Simulation summary

| Compound | Space group | System | Method | Remark | Result |
|---|---|---|---|---|---|
| MgVI₄ | R3̄m | +3.6% [112̄0] uniaxial strain, lateral dimensions fixed | HSE06+D3(BJ) | doubtful: the k-points may have missed a band edge, or a crossing of bands | computed band gap 3.54 eV |
| Ba₄AsSe₂I | P2/m | - | rev-vdW-DF2 | - | formation energy per atom -1.85 eV per atom |